Computed values

Calculations on a freestanding 1.04 nm (100) film of cubic RuAl (Pm-3m) (7 atomic layers, both faces Al-terminated, with 5.6 O atoms/nm² adsorbed in an ordered layer on the top face) with DFT (r2SCAN) yield an adsorption height of O relative to the highest film atom of 0.91 Å and a minimum distance between adsorbed O and its nearest Al neighbor of 1.82 Å. Calculations on a freestanding 1.1 nm (111) film of cubic Rh (Fm-3m) (5 atomic layers, with 8 O atoms/nm² adsorbed in an ordered layer on the top face) with DFT (r2SCAN) (remark: magnetic here, unlike the bulk, perhaps spuriously) yield an adsorption height of O relative to the highest film atom of 1.16 Å and a minimum distance between adsorbed O and its nearest Rh neighbor of 1.95 Å.